We ran r2SCAN+rVV10 with HSE06 band edges on a film of Fm-3m GeTe(100) on R-3m LiRhO2(10-14) and found that its valence band lineup (GeTe measured from LiRhO2) is 1.30 eV and its conduction band lineup (GeTe measured from LiRhO2) is -1.80 eV. When a film of P4_2/mnm TiO2(100) on P6_3/mmc SrAgP(10-14), fit 3 is calculated with r2SCAN+rVV10 with HSE06 band edges, the valence band lineup (TiO2 measured from SrAgP) is -3.17 eV and the conduction band lineup (TiO2 measured from SrAgP) is -0.739 eV.